Computed values

crystal	symmetry	system	functional	remark	substitution energy E_sub [eV]
Y3Ru3Ga8	C2/m	Pt substituting for Ru (4-fold site), 1 in 6	PBEsol	-	-1.38
intermetallic Nb2Fe3Co	No. 166	Ni substitutional on Co, 1/4 substitution	HSE06	-	0.06
tantalum chromium boride (Ta2CrB2)	No. 127	C substitutional on B, 1/12 substitution	r²SCAN	-	1.20
fluorite-type AuIn2	-	Cr substitutional on Au, 1/8 substitution	r²SCAN	-	1.55
YAlGeO5	Pbam	Zn substituting for Al, 1 in 4	MACE-MPA-0 (machine-learned potential)	-	5.39
La8Sn5P	I-4	Sb substituting for Sn (site 1 of 2), 1 in 10	PBEsol	-	-0.87
intermetallic Fe5Co3	No. 166	Al substitutional on Fe (next to 5 Co and 3 Fe), 1/20 substitution	r²SCAN+rVV10	doubtful: it includes the strain energy of another functional's geometry	-0.38
CoTl2GeO6	No. 146	Sn substitutional on Tl (site 2 of 2), 1/8 substitution	PBEsol	-	-2.06
Cu2ZnAsS4	No. 121	Te substitutional on S, 1/16 substitution	PET-OMat-S (machine-learned potential)	-	0.55
intermetallic Mg4La2AuAg	No. 38	Al substitutional on Mg (next to 2 Ag, 1 Au, 5 La and 4 Mg), 1/16 substitution	AM05	doubtful: it includes the strain energy of another functional's geometry	-0.15
BaSi2	P6/mmm	Eu substituting for Ba, 1 in 12	PBEsol	-	-0.14
C15 NbCr2	No. 227	Ge substitutional on Cr, 1/16 substitution	MS1	-	-1.59
intermetallic RuCoAl2	No. 99	Au substitutional on Co (site 3 of 3), 1/12 substitution	r²SCAN	-	0.21
Pt2Al3	P-3m1	Ta substituting for Pt, 1 in 18	PBEsol	-	4.75
SnGe2	Cm	Sb substituting for Ge (site 6 of 8), 1 in 24	PBEsol	-	0.46
tetragonal Pt3Al	No. 127	Mg substitutional on Al, 1/8 substitution	r²SCAN	-	0.59
silver chromium titanium sulfide (AgCrTiS4)	No. 10	Cd substitutional on Ag (site 1 of 2), 1/4 substitution	r²SCAN	doubtful: it includes the strain energy of another functional's geometry	-0.52
intermetallic NbRh	No. 51	Ni substitutional on Rh (site 2 of 2), 1/12 substitution	r²SCAN	-	0.68
L12 Pt3Sn	Pm-3m	Lu substituting for Sn, 1 in 8	HSE06	-	-2.56
Ga2AlAs2Sb	No. 156	Si substitutional on As (site 1 of 4), 1/12 substitution	r²SCAN	-	1.37
rock-salt InP	Fm-3m	Zr substituting for In, 1 in 16	HSE06	doubtful: it includes the strain energy of another functional's geometry	-2.53
intermetallic MgPd2Ga	No. 225	In substitutional on Mg, 1/8 substitution	optPBE-vdW	-	1.02
KLaSiS4	No. 4	Pb substitutional on K, 1/4 substitution	r²SCAN+rVV10	doubtful: it includes the strain energy of another functional's geometry	3.40
BaSbAs	P3m1	Ni substituting for As, 1 in 9	r²SCAN	-	0.46